First-principles data

According to CCSD(T)//ωB97X-D3(BJ), the gas-phase dissociative ionization e⁻ + LaCl2(SMe) → LaCl(SMe) + Cl⁺ + 2 e⁻ (remark: not checked against measurements) has a thermochemical onset at 0 K of 18.22 eV.

At the DFT-r2SCAN level, the point defect $\mathrm{Bi_{Si}}$ in silicon (charge +1) (remark: such values missed their lab check; one k-point can split like atoms by about 0.3 eV; the frozen core may make Si's shifts 10 to 20% too large) shows an initial-state Si 2p core-level binding-energy shift relative to the perfect crystal, averaged over 4 atoms 2.6 Å from the defect center of 0.60 eV and an initial-state Si 2p core-level binding-energy shift relative to the perfect crystal, averaged over 11 atoms 3.9 Å from the defect center of 0.31 eV.

At the r2SCAN+rVV10 level, CH$_{3}$F(ads) on surface-fluorinated α-phase Al$_{2}$O$_{3}$(0001) with 15.3 bridging F per 100 Å² (coverage 0.73 per nm², intact) shows a smallest interatomic distance between non-bonded adsorbate F and surface Al atoms of 3.15 Å, a largest change in d(C–F) from the free to the adsorbed molecule of 0.007 Å and a largest change in d(C–H) from the free to the adsorbed molecule of -0.001 Å.

At the RPBE level, Cl on N's site in rock-salt TiN [Fm-3m] (remark: not checked against measurements) shows a relaxation volume ΔV$_{rel}$ of 12.9 Å3, a strain derivative of the formation energy under tensile biaxial strain in the (001) plane of -325 meV/% and a formation energy change per unit tensile strain under [100] uniaxial stress of -132 meV/%.

At the scalar-relativistic r2SCAN level, a neutral Br atom interacting with a neutral Au atom in vacuum (lowest electronic state found, classical scattering by the repulsive part of the potential, by centre-of-mass energy) (remark: not checked against measurements) shows a σ$_{MT}$(E = 100 eV) of 4.91 Å², a σ$_{MT}$(E = 300 eV) of 3.25 Å², a σ$_{MT}$(E = 1000 eV) of 1.87 Å² and a σ$_{MT}$(E = 3000 eV) of 1.03 Å².

According to r2SCAN on r2SCAN+rVV10 geometries, an unsupported (110) nanosheet comprising 4 cationic layers of orthorhombic Pbcn-ZrO$_{2}$ (indexed on a 5.0 × 5.6 × 5.2 Å cell, with 3 H2O taken up on each face per 39 Å² cell) (remark: not checked against measurements; the Pbcn crystal isn't quite a minimum; it may have no barrier to the lower form; some molecules are loosely bound and turn easily; sensitive to the arrangement of H; only metastable) has an unsigned vacuum potential jump ΔV$_{vac}$ between opposite faces of 0.00 eV.

According to RPBE//r2SCAN+rVV10, the reaction 1/2 O2(g) → O(surface) on O-modified H:Si$_{0.5}$Ge$_{0.5}$(100)-(2×1) (1.6 O adsorbed per nm², initially one H per dimer atom) (1.23 nm² cell) (remark: r2SCAN+rVV10 missed its lab check on metals; a rebuilt layer, which a real surface needn't reach; one random arrangement of the alloy) has a mean energy of reaction for building up this coverage from zero of -3.03 eV and a coverage-averaged reaction energy, 0.8 nm⁻² → this coverage of -3.08 eV.

At the DFT-HSE06 level, near-interfacial V_O defect with one H atom added, a-HfO$_{2}$ on a-Al$_{2}$O$_{3}$ (0.1 Å into the amorphous Al2O3 from interface 1) (remark: one site in one model; the passivant doesn't stay bonded at the defect; this method missed its lab check) shows an isotropic 177Hf hyperfine parameter at the most spin-polarized atom in charge state +2 of 531.5 MHz.

At the r2SCAN+rVV10 level, a substrate-free TiO$_{2}$ film (tetragonal rutile, P42/mnm) with (101) orientation and 6 layers of cations (2×1 cell, with 7 H2O taken up on each face per 50 Å² cell) (remark: not checked against measurements; some molecules are loosely bound and turn easily; sensitive to the arrangement of H) shows a mean d(M–O_2c) on the higher-E$_{vac}$ face of 1.85 Å, an avg. O Bader charge (bound to 2 cations, higher-E$_{vac}$ face) of -1.13 e, a mean d(M–O_3c) on the higher-E$_{vac}$ face of 1.97 Å, an avg. O Bader charge (bound to 3 cations, higher-E$_{vac}$ face) of -1.19 e, an average cation–OH bond length for OH coordinated to 1 cation on the higher-vacuum-level face of 1.95 Å and an avg. Bader charge of 1-fold cation-coordinated OH on the slab face with higher E$_{vac}$ of -0.62 e.

At the DD-PBE0 on HSE06 geometries level, $\mathrm{Al_{Si}}$-$\mathrm{C_{Si}}$ in alpha-quartz silicon dioxide [P3$_{2}$21, no. 154] (charge +1, spin 1, about C1 symmetry, nucleus: O with 1 Si at 1.61 Å and 1 Al at 1.69 Å, 3.37 Å from the atom with the most spin) shows a ¹⁷O isotropic hyperfine coupling constant of -6.31 MHz, an anisotropic part b of the ¹⁷O hyperfine interaction (A∥ = a$_{iso}$ + 2b) of -3.76 MHz, a C$_{Q}$(¹⁷O) of -4.05 MHz and a spin density integrated over the atom's Voronoi cell of 0.044 electrons.

According to DFT-PBEsol, polar o-ZrO$_{2}$ with 6.25% of the cations replaced by Ti ((001) film at +3% biaxial strain, one quasi-random Zr30Ti2O64 cell, uniform polarization reversal with the polar and spacer layers swapping roles) (remark: not checked against measurements) has an energy difference between the reversed and initial states at fixed dopant positions of 0.0 meV per formula unit and a half of the polarisation reversal 2P_s along the c-axis of 36.5 μC cm⁻².

At the r2SCAN+rVV10 level, (Bi + Ta)-doped rutile TiO$_{2}$ (8-f.u. cell, Ti sites substituted with 1 Bi and 1 Ta) (lowest arrangement found, stress-free, space group Cm) (remark: not checked against measurements) shows an O contribution to the valence band maximum of 0.59, a Bi contribution to the valence band maximum of 0.26, a Ti contribution to the valence band maximum of 0.14, a CBM Ti fraction of 0.88, a CBM Ta fraction of 0.06 and a CBM O fraction of 0.05.